Calculated properties

Crystal & Theory & Remark & E$_{f}$ [Ti(s)/CH$_{4}$(g)/HCl(g)/NH$_{3}$(g)/H$_{2}$(g) references] [eV] \\
\hline
Ti(NH3)CpCl2 adsorbed on N/Ti-terminated TiN(100) & r2SCAN+rVV10//rev-vdW-DF2 & the same calculation in rev-vdW-DF2 missed its lab check; some starts fell apart, so it may be short-lived & 0.16 \\